According to HISS, a near-interface H-decorated P_Si defect in the polar-face SiO₂/4H-SiC stack (5.8 Å into the 4H-SiC from interface 1, the Si face, (0001), of 4H-SiC against SiO2) (remark: one site in one model; the passivant doesn't stay bonded at the defect; the same calculation in HSE06 missed its lab check) has a transition level above valence band of 4H-SiC (+2/0) of 1.72 eV.
At the PBEsol on rescaled r2SCAN geometries level, interstitial O in TaB2 in P6/mmm (most stable site, O next to 2 B, O taken from H2O with release of H2) (remark: not checked against measurements; the real crystal is probably full of vacancies, unlike this ideal one) shows a solution energy (without zero-point energy) of 4.31 eV and a solution energy (with zero-point energy from r2SCAN) of 4.14 eV.
At the harmonic transition-state theory on r2SCAN+rVV10//rev-vdW-DF2 level, the step in which adsorbed Al(CH₃)₂Cl and adsorbed RuCl₂(CO)₃ react to give adsorbed Al(CH₃)₂Cl₂ and adsorbed RuCl(CO)₃ on Al/Ru-terminated RuAl(110) (remark: the same calculation in rev-vdW-DF2 missed its lab check on barriers; a lower minimum lies just before the saddle; only an estimate, as no saddle converged; the slab's lower magnetic state isn't used; further bonds break past the saddle) shows a log10 of the forward rate constant in s⁻¹ (200 °C, per site at unit coverages) of 13.0, a log10 of the forward rate constant in s⁻¹ (300 °C, per site at unit coverages) of 13.1 and a log10 of the forward rate constant in s⁻¹ (400 °C, per site at unit coverages) of 13.1.
According to r2SCAN+rVV10 on r2SCAN geometries, interstitial Ni in amorphous Ta₃N₅ (mean over cells' lowest sites) (remark: not checked against measurements; a learned potential made the glass; charge or spin leaves the guest in some cells; an electronic state is unsure) has a transition level above valence band (+1/0) of 1.22 eV.
At the DD-PBE0 on HSE06 geometries level, S on a lattice site paired with an interstitial H atom in cubic C (carbon) in Fd3̄m (charge 0, spin 1/2, about Cs symmetry, nucleus: C with 3 C at 1.47 to 1.55 Å and 1 S at 1.71 Å, 1.71 Å from the atom with the most spin, mean of 2 alike) shows an isotropic ¹³C hyperfine coupling a of 62.0 MHz, an axial ¹³C hyperfine coupling b (A∥ = a + 2b) of 7.20 MHz and a net spin on the atom (in its Voronoi cell) of 0.079 electrons.
According to r2SCAN, an O atom (bonded to 1 In and 2 Ga; 3.91 Å from the defect) at an O vacancy (charge +2; the missing O was bonded to 2 Ga and 1 Zn; nearest metals Ga at 2.1 Å, Ga at 2.4 Å, Ga at 2.8 Å, Ga at 3.0 Å and Zn at 3.2 Å) in a-In–Ga–Zn–O with cation ratio In:Ga:Zn = 1:4:1 (remark: such values missed their lab check; a learned potential made the glass) has a quadrupole coupling C_Q of ¹⁷O of 4.65 MHz and a field-gradient asymmetry η of 0.58.
According to PBEsol on HSE06 geometries, F replacing O paired with Ge replacing Y in cubic yttria in Ia3̄ (charge -1, spin 1/2, on the Y site with 6 O at a mean 2.28 Å, about C1 symmetry, nucleus: O with 3 Y at 2.18 to 2.20 Å, 3.18 Å from the atom with the most spin) has an isotropic ¹⁷O hyperfine coupling a of -9.55 MHz, an axial ¹⁷O hyperfine coupling b (A∥ = a + 2b) of -2.55 MHz, a quadrupole coupling eQVzz/h of ¹⁷O of 0.75 MHz and a net spin on the atom (in its Voronoi cell) of 0.026 electrons.
At the optB86b-vdW on r2SCAN geometries level, vacancy-assisted Ni migration in hexagonal Hf (hafnium) in P6₃/mmc (on Hf's site, paired with a vacancy of Hf) (remark: not checked against measurements) shows a migration barrier (within the (001) plane) of 0.66 eV, a upper bound on the migration barrier (in all three dimensions) of 0.72 eV, a top of the highest hop in which the guest moves (above the lowest guest-vacancy pair) of 0.67 eV and a solute-vacancy binding energy (positive if they attract) of 0.09 eV.
At the r2SCAN+rVV10 level, the reaction Sn* + 4 F* + 4 HNMe2(g) → Sn vacancy + Sn(NMe2)4(g) + 4 HF(g) at a top Sn atom (originally bonded to 5 O and 1 F) on fluorine-terminated rutile SnO₂(110) at 9.3 F nm⁻² (1.29 nm² cell) (remark: this method missed its lab check on which materials etch; sensitive to the slab's thickness) shows an overall reaction energy per atom removed of 8.34 eV.
At the LAK on r2SCAN geometries level, an In atom (bonded to 5 O; 2.76 Å from the defect) at interstitial H (charge -1; as a hydroxyl; nearest metals Zn at 2.6 Å, In at 2.8 Å, Ga at 2.8 Å, In at 2.8 Å and Zn at 2.9 Å) in a-In–Ga–Zn–O with cation ratio In:Ga:Zn = 3:1:2 (remark: such values missed their lab check, which had only other elements; a learned potential made the glass; it may ionize in a larger cell; metals trap two of the electrons, and in HSE06 such forms are almost never as stable as charge +1) shows a quadrupole coupling C_Q of ¹¹⁵In of -119 MHz.
According to r2SCAN+rVV10, the WSi₂(110)/w-Al₀.₈₆Sc₀.₁₄N(0001)/WSi₂(110) heterostructure under short-circuit boundary conditions (8 cation planes thick, ordered alloy with zigzag chains of the rarer cation, tetragonal WSi2 strained to fit the film, abrupt single-domain model) (remark: this method missed its lab check; the electrode is strained by up to 7.7%; an electrode reconstructed; includes any change in the interface's bonding) has a change in the electron barrier on polarization switching (pointing away from the electrode minus toward it) of -0.43 eV and an effective screening length of -0.015 Å.
At the r2SCAN + T-matrix and Boltzmann transport level, an interstitial As atom in 4H-silicon carbide (4H polytype, charge +5, no free-carrier scattering, 1e20 defects/cm³, averaged over directions) (remark: this method missed its lab check on dopants that give free carriers; the defect's scattering is probably a little low) shows a lattice thermal conductivity at 300 K (free paths limited by boundaries to 20 nm) of 19.6 W/(m K), a lattice thermal conductivity at 300 K (free paths limited by boundaries to 100 nm) of 37.0 W/(m K) and a lattice thermal conductivity at 300 K (free paths limited by boundaries to 1000 nm) of 71.1 W/(m K).
At the B3LYP-D4/C-PCM level, the second transition state in the aqueous cleavage of the Si-Si bond of Si(OSiH3)(SiH3)2-SiH3 (a cluster model of silicon under its native oxide) by OH⁻ (3 further explicit waters, etchant at 1 mol/L, associative path; at this point: Si-Si breaks) shows a Si-Si distance (bond to the leaving group) of 3.747 Å and a magnitude of the imaginary frequency of 31 cm-1.
According to PBE0-D3(BJ)/SMD//B3LYP-D4, the aqueous cleavage of the Si-Ge bond of SiH2-Ge on an edge of a ten-atom cage cut from silicon and capped with H, as on a (100) face, with Si elsewhere (a cluster model of SiGe) by F⁻ (3 further explicit waters, etchant at 1 mol/L, associative path) (remark: this method missed its lab check; no saddle was found, so a constrained structure stands in for it) has a Gibbs energy of the second transition state relative to the separated reactants (Si-Ge breaks, 25 °C) of 73.1 kJ/mol.
According to DD-r2SCAN, In on Zn's site next to a vacancy of O in wurtzite ZnO in P63mc (in its lowest form at each charge) (remark: the pair may not be bound; not checked against measurements) has a lowest principal value of the elastic dipole (positive if it expands the crystal) (charge +3, Fermi level at the valence band top) of 19.5 eV, a middle principal value of the elastic dipole (positive if it expands the crystal) (charge +3, Fermi level at the valence band top) of 27.7 eV and a highest principal value of the elastic dipole (positive if it expands the crystal) (charge +3, Fermi level at the valence band top) of 27.7 eV.
At the PBE0-D3(BJ)//ωB97X-D3(BJ) level, the gas-phase abstraction pathway from BCl₃ + GeH₃ to BCl₂ + GeH₃Cl shows a reaction enthalpy at 298 K of 85.3 kJ/mol.
According to RPBE on rescaled rev-vdW-DF2 geometries, Ag in place of one Ni atom 5.2 Å below the ferromagnetic Ni(100) surface (remark: the same calculation in rev-vdW-DF2 missed its lab check on pure metals) has a substitution energy (Ag taken from solid Ag, Ni returned to ferromagnetic solid Ni) of 1.11 eV.
According to harmonic transition-state theory on optB88-vdW//rev-vdW-DF2, the reaction SiCH3* → CH3* + Si* on Si-terminated IrSi(011) (axes b < a < c) precovered with 12.7 Si per nm² (1.57 nm² cell) (remark: the same calculation in rev-vdW-DF2 missed its lab check on clean surfaces' barriers; the surface itself rearranges) has a log10 of the forward rate constant in s⁻¹ (200 °C) of -3.4, a log10 of the forward rate constant in s⁻¹ (300 °C) of -0.5, a log10 of the forward rate constant in s⁻¹ (400 °C) of 1.5 and a log10 of the backward rate constant in s⁻¹ (300 °C, per site at unit coverages) of -2.8.
At the HSE06 level, vanadium (V, which isn't a vacancy) on Zr's site in ZrSiO4 in I41/amd (remark: this method missed its lab check) shows a highest stable charge of 1 e and a lowest stable charge of -2 e.
At the DD-r2SCAN level, a Zn antisite on the Ga site paired with a Ga monovacancy in monoclinic InGaZnO₄ (IGZO) in P2/m (with its cations ordered, net spin 1 μB at charge -1 and 0 μB at charge -2) (remark: one charge is never the lowest (negative U); the spin is unsure; the pair isn't bound at some charges) shows a transition level above valence band (-1/-2) of 2.89 eV and a transition level below conduction band (-1/-2) of 1.19 eV.
At the r2SCAN level, Si hopping between interstitial positions in tetragonal Ta₄N₃ in I4/mmm (vacancy-ordered rock-salt structure) (remark: not checked against measurements; the ideal crystal is unstable in this method; a lower path may be missing) shows a migration barrier (within the (001) plane) of 4.38 eV, a upper bound on the migration barrier (in all three dimensions) of 5.77 eV and a solution energy at the highest saddle (against bulk Si) of 8.28 eV.
According to DD-PBE0 on HSE06 geometries, Te replacing P paired with a Ga monovacancy in GaP (gallium(III) phosphide) (charge -1, spin 1/2, about Cs symmetry, nucleus: Ga with 4 P at 2.35 to 2.38 Å, 2.35 Å from the atom with the most spin, mean of 2 alike) has a net spin on the atom (in its Voronoi cell) of 0.010 electrons.
At the harmonic transition-state theory on rev-vdW-DF2 level, the reaction RuCp2* + H* → Ru(Cp)* + CpH* on Ru(10-15) precovered with 11.8 H per nm² (1.69 nm² cell) (remark: this method missed its lab check on clean surfaces' barriers; an adsorbate's ring lies on the surface, and has nearly left its metal; the barrier may be far too high, as the path may not begin at the reactant's lowest pose; the barrier may be too low, as DFT didn't follow the whole path; DFT didn't follow the whole path; may be too fast, as any rise to the separated fragments isn't counted) shows a log10 of the forward rate constant in s⁻¹ (200 °C, per site at unit coverages) of -3.7, a log10 of the forward rate constant in s⁻¹ (300 °C, per site at unit coverages) of -0.6 and a log10 of the forward rate constant in s⁻¹ (400 °C, per site at unit coverages) of 1.6.
At the RPBE level, an O vacancy near the interface of amorphous SiO2 on β-Ga2O3(-201) (6.1 Å into the β-Ga2O3 from interface 1, total charge 0, reaction: the O vacancy + H2 → 2 H on its cations) (remark: one path at one site in one model; the H2 is bound to the site; not checked against measurements) shows a reverse barrier of 1.17 eV.